We ran r2SCAN50 on Cs2Rb2TeSe (Aem2) (remark: doubtful: it includes the strain energy of another functional's geometry) and found that its energy relative to the Imma order is 0.259 meV/atom. When monoclinic SnPtS4 (tin platinum sulfide) (P2/c) is calculated with PBE0 (remark: doubtful: it includes the strain energy of another functional's geometry), the energy relative to the Imma order is -18.59 meV/atom. When Pb2SeTe (P4/mmm) is calculated with GAM, the energy relative to the Imma order is 9.785 meV/atom.